compound; system; theory; remark; Arrhenius activation energy of molecular desorption (250 °C) [eV]; log10 of the prefactor of molecular desorption in s⁻¹ (250 °C); log10 of the rate constant of molecular desorption in s⁻¹ (150 °C); log10 of the rate constant of molecular desorption in s⁻¹ (250 °C); log10 of the rate constant of molecular desorption in s⁻¹ (350 °C); log10 of the rate constant of molecular desorption in s⁻¹ (450 °C)
amorphous SiO2 with 4.1 OH per 100 Å² of surface; bis(hexafluoroacetylacetonato)copper adsorbed, 2.90 nm² of surface per supercell; transition-state theory on r2SCAN+rVV10; "not checked against measurements; one patch of a glass that a learned potential made; the slab has a lower form"; 1.31; 18.6; 3.0; 6.0; 8.0; 9.5